O vacancy near the o-Hf₀.₅Zr₀.₅O₂(100)/a-Al₂O₃ interface, 1.3 Å into the amorphous Al2O3 from interface 1, total charge 0, reaction: the O vacancy + H2 → 2 H on its cations by r2SCAN+rVV10 (remark: one path at one site in one model; the H2 is bound to the site; not checked against measurements) → reverse barrier 2.15 eV
a-In-Zn-O (cation ratio In:Zn = 1:2), O atom (bonded to 2 In and 2 Zn; 3.58 Å from the defect) at interstitial H (charge -1; as a hydroxyl; nearest metals Zn at 2.7 Å, In at 2.7 Å, Zn at 2.8 Å, Zn at 3.1 Å and Zn at 3.1 Å) by DFT (r2SCAN) (remark: not checked against measurements; a learned potential made the glass; it may ionize in a larger cell; metals trap two of the electrons, and in HSE06 such forms are almost never as stable as charge +1; includes a lasting rearrangement of the glass; without the cell's charged background, about 0.2 eV higher per unit of positive charge; with the core hole its sign may differ) → initial-state O 1s binding-energy shift (relative to its element's mean in the defect-free film) 0.42 eV, initial-state O 1s binding-energy shift (relative to the same atom without the defect) 0.09 eV
zinc-blende GaP (F-43m), N on P's site next to Si on Ga's site, charge 0, spin 1/2, about Cs symmetry, nucleus: Si with 1 N at 1.83 Å and 3 P at 2.32 to 2.33 Å, part of the defect and with the most spin by hybrid DFT (HSE06) (remark: probably depends on the cell's size; the isotropic part lacks core polarization) → principal ²⁹Si hyperfine value (smallest in size) -261 MHz, principal ²⁹Si hyperfine value (middle in size) -261 MHz, principal ²⁹Si hyperfine value (largest in size) -271 MHz
a-InGaZnO (In:Ga:Zn = 2:1:3), Zn atom (bonded to 4 O; 2.92 Å from the defect) at an O vacancy holding one H (charge +1; as H on metal; the missing O was bonded to 2 In, 1 Ga and 1 Zn; nearest metals Ga at 1.7 Å, In at 2.2 Å, In at 2.5 Å, Zn at 2.5 Å and Ga at 3.2 Å) by HSE06 on r2SCAN geometries (remark: such values missed their lab check; a learned potential made the glass) → quadrupole coupling C_Q of ⁶⁷Zn -21.3 MHz